First-principles data

formula & space group & expt. & method & remark & result \\
\hline
monoclinic MoW₂O₇ & No. 13 & - & r2SCAN+U+rVV10 & - & magnetic moment 0.00 μ_B/atom \\
monoclinic HgAgCl₄ & No. 14 & - & HSE06 & - & calculated minimum vertical gap between the valence and conduction bands 1.52 eV \\
YCu3O6 & C2/m & - & r2SCAN & - & volumetric mass density 4.85 g/cm3; energy above the convex hull of competing phases 142 meV per atom; E_coh 4.64 eV/atom \\
monoclinic VO₂ & No. 15 & VO2 (P21/c): density = 4.65 g/cm³ (specific gravity), cohesive energy = 5.96 eV per atom (heats of formation) & r2SCAN & - & volumetric mass density 3.88 g/cm3; energy above the convex hull of competing phases 37 meV per atom; E_coh 6.05 eV/atom \\
tetragonal In₂Ge₂Te (112) surface & No. 141 & - & r2SCAN+rVV10 & - & specific surface energy 0.62 J m-2 \\
monoclinic PdBiLaS₅ & No. 4 & - & r2SCAN+rVV10 & - & ΔH_f -0.99 eV/atom \\
cubic PtLaSb & No. 216 & - & r2SCAN & - & V/N 26.6 Å3/atom \\
Mo7Se20 & P3 & - & r2SCAN+rVV10 & - & V/N 25.4 Å3/atom \\
orthorhombic Al₂Co & No. 70 & - & r2SCAN & - & shear modulus G 30 GPa; E 84 GPa \\
hexagonal Pd₃Co₆C & No. 194 & - & r2SCAN & - & magnetic moment 1.21 μ_B/atom \\
orthorhombic CaBaSi & No. 62 & - & LAK & - & ΔH_f -0.45 eV/atom \\
Ca2CuSe3 & Pnma & - & r2SCAN & - & magnetic moment 0.00 μ_B/atom \\
NiV2O5 & C2/c & - & r2SCAN+U & - & V/N 11.9 Å3/atom \\
orthorhombic W₂TiO₆ & No. 65 & - & r2SCAN+U & - & ΔH_f -2.18 eV/atom \\
tetragonal CuAgBaSiSe₄ (211) surface & No. 82 & - & r2SCAN+rVV10 & - & specific surface energy 0.54 J m-2 \\
hexagonal Sc₂B & No. 187 & - & r2SCAN & - & volumetric mass density 3.24 g/cm3; energy above the convex hull of competing phases 15 meV per atom; E_coh 5.19 eV/atom; DOS at E_F 0.52 per eV per atom \\
tetragonal Gd₄O₅ & No. 105 & - & r2SCAN & - & V/N 17.7 Å3/atom \\
monoclinic PaInO₄ & No. 15 & - & HSE06 & - & calculated electronic band gap 4.56 eV \\
triclinic GaY₄N₅ & No. 1 & - & r2SCAN & - & ΔH_f -1.51 eV/atom \\
triclinic ZrSc₂Y₂P₃ & No. 1 & - & r2SCAN+rVV10 & - & ΔH_f -1.29 eV/atom \\
tetragonal ZnV₄Si₃ & No. 140 & - & r2SCAN & the magnetic order is undecided & maximum local magnetic moment 0.07 μ_B; saturation magnetization 0.04 T; unsigned degree of spin polarisation at E_F 2 %; energy gain of the FM state over the most stable alternative spin configuration 0.0 meV per magnetic atom \\
cubic Sm₁₆AsS₁₅ & No. 229 & - & r2SCAN & - & volumetric mass density 6.69 g/cm3; energy above the convex hull of competing phases 5 meV per atom; DOS at E_F 0.46 per eV per atom \\
orthorhombic MnSe₂ & No. 58 & - & r2SCAN+rVV10 & - & volumetric mass density 5.37 g/cm3; energy above the convex hull of competing phases 80 meV per atom; E_coh 3.55 eV/atom \\
monoclinic Ni₄Co₅MgY₂ & No. 8 & - & r2SCAN & - & B_0 129 GPa \\